Simulation summary

- CaV$_{2}$O$_{6}$ (calcium vanadium oxide) (C2/m), tungsten incorporated on the vanadium sublattice ($\mathrm{W_{V}}$), 1 in 6: r²SCAN total spin moment per cell 1.001 μ_B, maximum spin magnetic moment on a single atom 0.335 μ_B
- rhombohedral BaTiO$_{3}$ (R3m), copper incorporated on the titanium sublattice ($\mathrm{Cu_{Ti}}$), 1 in 9: r2SCAN50 total spin moment per cell 3 μ_B
- Ge$_{3}$Sn$_{2}$SiN$_{8}$ (Pm), bismuth incorporated on the tin sublattice ($\mathrm{Bi_{Sn}}$) (site 1 of 2), 1 in 4: vdW-DF-C09 (remark: doubtful: the moment doesn't fit the electron count, so bands are partly filled on this k-mesh) total spin moment per cell 0.763 μ_B, maximum spin magnetic moment on a single atom 0.166 μ_B
- MgVO$_{3}$ (magnesium vanadium oxide) (Cmcm), indium incorporated on the magnesium sublattice ($\mathrm{In_{Mg}}$), 1 in 6: WC total spin moment per cell 6.952 μ_B, maximum spin magnetic moment on a single atom 1.101 μ_B
- NbOsSb (niobium osmium antimonide) (F$\bar{4}$3m), neutral osmium self-interstitial ($\mathrm{Os_{i}}$), 24-atom cell: GGA-PBEsol (remark: doubtful: the moment doesn't fit the electron count, so bands are partly filled on this k-mesh) total spin moment per cell 1.778 μ_B, maximum spin magnetic moment on a single atom 0.188 μ_B
- KNaPb$_{2}$Br$_{6}$ (potassium sodium lead bromide) (R3), neutral sodium on the lead site ($\mathrm{Na_{Pb}}$) (site 1 of 2), 30-atom cell: r2SCAN+rVV10 (remark: doubtful) total spin moment per cell 0.302 μ_B, maximum spin magnetic moment on a single atom 0.029 μ_B
- beta-Al2TiO5 (Cmcm), W substituting for Ti, 1 in 6: MS0 total spin moment per cell 1.999 μ_B, maximum spin magnetic moment on a single atom 1.393 μ_B
- KBaSb (potassium barium antimonide) (F$\bar{4}$3m), silicon incorporated on the antimony sublattice ($\mathrm{Si_{Sb}}$), 1 in 8: PBEsol+D3(BJ) total spin moment per cell 1 μ_B, maximum spin magnetic moment on a single atom 0.595 μ_B